According to PBE, boron incorporated on the carbon sublattice (next to 4 V and 2 Zr) in ZrVC2 in P4/mmm, No. 123 (on 1 of 16 sublattice sites) has a DOS near EF (about ±0.4 eV) of 0.414 states/eV per atom.

At the PBEsol+D3 level, neutral antisite indium on the antimony sublattice in In2SbBi in P4mm, No. 99 (32-site supercell) shows a DOS near EF (about ±0.4 eV) of 0.364 states/eV per atom.

At the PBE level, tin incorporated on the silicon sublattice in CsCl-type RuSi (on 1 of 16 sublattice sites) shows a length of lattice vector a of 2.958 angstrom, an average of the 8 shortest interatomic distances from the doping site of 2.641 angstrom and an atomic volume change ΔΩ/Ω0 of 2.282 %.

According to r2SCAN, neutral oxygen in an interstitial position in CuCr2S4 in I41/amd, No. 141 (28-site supercell) has a DOS near EF (about ±0.4 eV) of 0.312 states/eV per atom, a degree of spin polarisation around EF of 73.52 %, a total magnetic moment per cell of 20.09 μ_B and a maximum site-projected spin moment of 2.608 μ_B.

According to RPBE, SnSi7C8 in F-43m has a conduction-band effective mass of 0.37 m_0.

At the PBEsol level, the (001) surface of SrCaSi in Pnma (13.5 Å film) shows a valence band maximum below the vacuum level of 2.53 eV.

At the PBE level, a (11-20)-oriented slab of AuPdSn2 (thickness ≈ 8 Å, Pb substituted for the outermost Sn) shows a calculated energy gap of 0.00 eV.

At the PBE level, a 2D sheet of SnPtSe3S shows an enthalpy of formation of -0.37 eV per atom.